| formula | case | functional | remark | result |
|---|---|---|---|---|
| (0001) surface of GaN, hydrogen-terminated away from the reaction site | reaction NH2* + H* → NH3(g) (recombinative desorption) at two neighbouring top atoms (Ga-NH2 and Ga-H), three-quarters of the surface atoms H-terminated, A = 1.05 nm² per cell | r2SCAN+rVV10 | the surface rearranged as it relaxed | TS distance between the N and H atoms that become bonded 1.42 angstrom; d(Ga–H) at the TS (bond cleaved) 1.82 angstrom; d(Ga–N) at the TS (bond cleaved) 1.94 angstrom; lower bound on the TS imaginary frequency 1205 cm⁻¹ |
| pristine Ru(10-10) | reaction aniline → NHPh* + H* (by N-H scission), 0.92 nm² of surface per supercell | r2SCAN+rVV10 | r2SCAN+rVV10's magnetism here may be an artefact | dTS(N–H) of the bond cleaved in the reaction 1.41 angstrom; lower limit of the transition-state imaginary frequency 1327 cm⁻¹ |
| bare Co(0001) | reaction aniline → NHPh* + H* (by N-H scission), 0.84 nm² cell | r2SCAN+rVV10 | - | dTS(N–H) of the bond cleaved in the reaction 1.51 angstrom; lower limit of the transition-state imaginary frequency 1163 cm⁻¹; ZPE(TS) − ZPE(separated reactants) -0.26 eV |
| bare Mo(110) | reaction NH2* → NH* + H* (ligand's decomposition on a metal; following NH3 → NH2* + H), 1.12 nm² cell | r2SCAN+rVV10 | - | d(N–H) at the TS (bond cleaved) 1.27 angstrom; lower bound on the TS imaginary frequency 1082 cm⁻¹ |